Computed values

## Ru substituting for Al at the Σ3 (112)[11̄0] symmetric tilt grain boundary in IrAl with the CsCl structure, substituted for the most compressed Al atom, one solute atom per 0.88 nm² of grain boundary
r²SCAN results
remark: not checked against measurements
segregation energy E_seg (zero: solute substituting in bulk IrAl, negative: bound): -0.15 eV

## S substituting for Ir at the metastable form of the coincidence interface of IrAl(110) with O-terminated α-quartz SiO2(0001), solute replacing Ir, d = 0.4 Å from the interface plane, solute density 1/1.27 nm⁻², coincidence cell 10:6, twist 0°, ε(SiO₂) = 1.4%, -0.6%
r²SCAN results
remark: not checked against measurements; an idealized interface, with no sites tried inside the SiO2; the partner has distorted; the clean interface may be only metastable; the host has moments that may be an artifact; the solute relaxes over 1 Å off that site
segregation energy E_seg (zero: solute substituting in bulk IrAl, negative: bound): -4.42 eV